Calculated properties

| compound | symmetry | theory | result |
|---|---|---|---|
| LiNdSn2 | Cmcm | r²SCAN | electrons per atom (filled shells, Nd 5d) 2.2; band centre from the Fermi level (filled shells, Nd 5d) -2.21 eV; electrons per atom (filled shells, Sn 5s) 1.4; band centre from the Fermi level (filled shells, Sn 5s) -7.85 eV; electrons per atom (filled shells, Sn 5p) 3.0; band centre from the Fermi level (filled shells, Sn 5p) -2.80 eV |
| Cs1 I6 Ta1 | C2/c, monoclinic | r2SCAN shifted to the HSE06 gap + SOC | calculated onset above band gap 0.09 eV; onset of direct absorption at 10 per μm 1.70 eV; direct absorption at 589 nm 28 per μm; efficiency of an ideal solar cell 0.5 μm thick by direct absorption 31.0 % |